Computed values

r2SCAN gives Cr$_{3}$Ge (Pm$\bar{3}$n) a chromium electric field gradient (V$_{zz}$) of -1.35 ×10²¹ V/m², a Cr quadrupolar asymmetry parameter η$_{Q}$ of 0.92, a magnitude of the Cr quadrupole coupling constant of 4.88 MHz, a highest Cr NQR frequency of 2.76 MHz, a germanium electric field gradient (V$_{zz}$) of 1.06 ×10²¹ V/m² and a Ge quadrupolar asymmetry parameter η$_{Q}$ of 0.00.

r²SCAN+rVV10 gives Ce$_{4}$As$_{3}$ (I$\bar{4}$3d) an arsenic electric field gradient (V$_{zz}$) of 4.76 ×10²¹ V/m², an As quadrupolar asymmetry parameter η$_{Q}$ of 0.00, a magnitude of the As quadrupole coupling constant of 35.8 MHz and a highest As NQR frequency of 17.9 MHz.

r2SCAN predicts that Sc2Fe3Al (R-3m) has a scandium electric field gradient (V$_{zz}$) of 0.14 ×10²¹ V/m², a Sc quadrupolar asymmetry parameter η$_{Q}$ of 0.00, a magnitude of the Sc quadrupole coupling constant of 0.742 MHz, a highest Sc NQR frequency of 0.159 MHz, an iron electric field gradient (V$_{zz}$) of -6.13 ×10²¹ V/m² and a Fe quadrupolar asymmetry parameter η$_{Q}$ of 0.32.

r2SCAN gives Sr$_{2}$TeF$_{2}$ (I4/mmm) a fluorine electric field gradient (V$_{zz}$) of 0.27 ×10²¹ V/m² and a F quadrupolar asymmetry parameter η$_{Q}$ of 0.00.

r2SCAN predicts that TbCr2Si2 (I4/mmm) has a chromium electric field gradient (V$_{zz}$) of 1.94 ×10²¹ V/m², a Cr quadrupolar asymmetry parameter η$_{Q}$ of 0.00, a magnitude of the Cr quadrupole coupling constant of 7.02 MHz, a highest Cr NQR frequency of 3.51 MHz, a silicon electric field gradient (V$_{zz}$) of 1.94 ×10²¹ V/m² and a Si quadrupolar asymmetry parameter η$_{Q}$ of 0.00.

r²SCAN+rVV10 gives CsAg$_{2}$PS$_{4}$ (I222) a cesium electric field gradient (V$_{zz}$) of 2.99 ×10²¹ V/m², a Cs quadrupolar asymmetry parameter η$_{Q}$ of 0.38, a magnitude of the Cs quadrupole coupling constant of 0.248 MHz, a highest Cs NQR frequency of 0.052 MHz, a silver electric field gradient (V$_{zz}$) of -17.3 ×10²¹ V/m² and an Ag quadrupolar asymmetry parameter η$_{Q}$ of 0.00.

r2SCAN gives B₂Ru₅Y₂Zn (#127) a boron electric field gradient (V$_{zz}$) of 0.23 ×10²¹ V/m², a B quadrupolar asymmetry parameter η$_{Q}$ of 0.47, a magnitude of the B quadrupole coupling constant of 0.223 MHz and a highest B NQR frequency of 0.115 MHz.

r²SCAN+rVV10 gives Y$_{6}$Si$_{2}$SbSe$_{3}$ (C2/m) a silicon electric field gradient (V$_{zz}$) of 0.25 ×10²¹ V/m², a Si quadrupolar asymmetry parameter η$_{Q}$ of 0.36, an antimony electric field gradient (V$_{zz}$) of 1.73 ×10²¹ V/m², a Sb quadrupolar asymmetry parameter η$_{Q}$ of 0.01, a magnitude of the Sb quadrupole coupling constant of 22.7 MHz and a highest Sb NQR frequency of 6.81 MHz.

r2SCAN gives MgPt2Ge (Cmcm) a magnesium electric field gradient (V$_{zz}$) of 1.02 ×10²¹ V/m², a Mg quadrupolar asymmetry parameter η$_{Q}$ of 0.54, a magnitude of the Mg quadrupole coupling constant of 4.90 MHz, a highest Mg NQR frequency of 1.40 MHz, a germanium electric field gradient (V$_{zz}$) of -5.92 ×10²¹ V/m² and a Ge quadrupolar asymmetry parameter η$_{Q}$ of 0.71.

r²SCAN+rVV10 gives BaPdThSe3 (Cmcm) a barium electric field gradient (V$_{zz}$) of 2.25 ×10²¹ V/m², a Ba quadrupolar asymmetry parameter η$_{Q}$ of 0.56, a magnitude of the Ba quadrupole coupling constant of 12.8 MHz, a highest Ba NQR frequency of 6.74 MHz, a thorium electric field gradient (V$_{zz}$) of 12.7 ×10²¹ V/m² and a Th quadrupolar asymmetry parameter η$_{Q}$ of 0.38.

r2SCAN gives ZrTi$_{2}$Ni$_{9}$ (R3m) a zirconium electric field gradient (V$_{zz}$) of -2.00 ×10²¹ V/m², a Zr quadrupolar asymmetry parameter η$_{Q}$ of 0.00, a magnitude of the Zr quadrupole coupling constant of 8.52 MHz and a highest Zr NQR frequency of 2.55 MHz.

r2SCAN gives Li$_{6}$O(AsO$_{4}$)Br (F$\bar{4}$3m) a lithium electric field gradient (V$_{zz}$) of 0.29 ×10²¹ V/m², a Li quadrupolar asymmetry parameter η$_{Q}$ of 0.93, a magnitude of the Li quadrupole coupling constant of 0.282 MHz, a highest Li NQR frequency of 0.160 MHz, an arsenic electric field gradient (V$_{zz}$) of 0.00 ×10²¹ V/m² and a bromine electric field gradient (V$_{zz}$) of 0.00 ×10²¹ V/m².

r2SCAN predicts that K$_{2}$UO$_{2}$F$_{4}$ (C2/m) has an oxygen electric field gradient (V$_{zz}$) of 1.08 ×10²¹ V/m², an O quadrupolar asymmetry parameter η$_{Q}$ of 0.31, a magnitude of the O quadrupole coupling constant of 0.671 MHz, a highest O NQR frequency of 0.198 MHz, a fluorine electric field gradient (V$_{zz}$) of -3.29 ×10²¹ V/m² and a F quadrupolar asymmetry parameter η$_{Q}$ of 0.97.

r²SCAN+U+rVV10 gives Rb$_{2}$MnBr$_{5}$ (I4mm) a rubidium electric field gradient (V$_{zz}$) of 1.64 ×10²¹ V/m², a Rb quadrupolar asymmetry parameter η$_{Q}$ of 0.04, a magnitude of the Rb quadrupole coupling constant of 5.28 MHz, a highest Rb NQR frequency of 2.64 MHz, a manganese electric field gradient (V$_{zz}$) of -1.35 ×10²¹ V/m² and a Mn quadrupolar asymmetry parameter η$_{Q}$ of 0.00.

r2SCAN gives Sc$_{3}$CuAu$_{2}$ (P4/mmm) a copper electric field gradient (V$_{zz}$) of 1.47 ×10²¹ V/m², a Cu quadrupolar asymmetry parameter η$_{Q}$ of 0.00, a magnitude of the Cu quadrupole coupling constant of 7.84 MHz and a highest Cu NQR frequency of 3.92 MHz.

r²SCAN+rVV10 predicts that CaNiBi$_{2}$ (P4/nmm) has a calcium electric field gradient (V$_{zz}$) of -0.87 ×10²¹ V/m², a Ca quadrupolar asymmetry parameter η$_{Q}$ of 0.00, a magnitude of the Ca quadrupole coupling constant of 0.862 MHz, a highest Ca NQR frequency of 0.185 MHz, a nickel electric field gradient (V$_{zz}$) of 0.88 ×10²¹ V/m² and a Ni quadrupolar asymmetry parameter η$_{Q}$ of 0.00.

r²SCAN+rVV10 gives (H$_{3}$O)SO$_{3}$Cl (Pnma) a sulfur electric field gradient (V$_{zz}$) of 5.64 ×10²¹ V/m², a S quadrupolar asymmetry parameter η$_{Q}$ of 0.09, a magnitude of the S quadrupole coupling constant of 9.46 MHz, a highest S NQR frequency of 4.74 MHz, a chlorine electric field gradient (V$_{zz}$) of 33.9 ×10²¹ V/m² and a Cl quadrupolar asymmetry parameter η$_{Q}$ of 0.01.

r2SCAN gives CaRh4Si2 (P42/mnm) a silicon electric field gradient (V$_{zz}$) of 2.55 ×10²¹ V/m² and a Si quadrupolar asymmetry parameter η$_{Q}$ of 0.37.

r²SCAN+rVV10 predicts that K$_{2}$TlLaCl$_{6}$ (P2$_{1}$/c) has a lanthanum electric field gradient (V$_{zz}$) of 2.84 ×10²¹ V/m², a La quadrupolar asymmetry parameter η$_{Q}$ of 0.14, a magnitude of the La quadrupole coupling constant of 14.2 MHz and a highest La NQR frequency of 3.03 MHz.

r²SCAN+U gives Sr$_{3}$Co$_{2}$O$_{6}$ (C2/m) a cobalt electric field gradient (V$_{zz}$) of 15.6 ×10²¹ V/m², a Co quadrupolar asymmetry parameter η$_{Q}$ of 0.01, a magnitude of the Co quadrupole coupling constant of 158 MHz and a highest Co NQR frequency of 33.9 MHz.

r2SCAN gives Nd$_{2}$Fe$_{17}$N$_{3}$ (R$\bar{3}$m) a nitrogen electric field gradient (V$_{zz}$) of -2.32 ×10²¹ V/m², a N quadrupolar asymmetry parameter η$_{Q}$ of 0.02, a magnitude of the N quadrupole coupling constant of 1.15 MHz and a highest N NQR frequency of 0.866 MHz.

r2SCAN predicts that TiCoAl (P6$_{3}$/mmc) has a titanium electric field gradient (V$_{zz}$) of 0.81 ×10²¹ V/m², a Ti quadrupolar asymmetry parameter η$_{Q}$ of 0.00, a magnitude of the Ti quadrupole coupling constant of 4.83 MHz, a highest Ti NQR frequency of 1.03 MHz, a cobalt electric field gradient (V$_{zz}$) of 1.06 ×10²¹ V/m² and a Co quadrupolar asymmetry parameter η$_{Q}$ of 0.00.

r2SCAN predicts that Ti3TaSn2C2 (P3m1) has a tantalum electric field gradient (V$_{zz}$) of 7.17 ×10²¹ V/m², a Ta quadrupolar asymmetry parameter η$_{Q}$ of 0.00, a magnitude of the Ta quadrupole coupling constant of 550 MHz and a highest Ta NQR frequency of 118 MHz.

r2SCAN predicts that Li$_{4}$ZrS$_{4}$ (C2/m) has a zirconium electric field gradient (V$_{zz}$) of -4.66 ×10²¹ V/m², a Zr quadrupolar asymmetry parameter η$_{Q}$ of 0.12, a magnitude of the Zr quadrupole coupling constant of 19.8 MHz and a highest Zr NQR frequency of 5.94 MHz.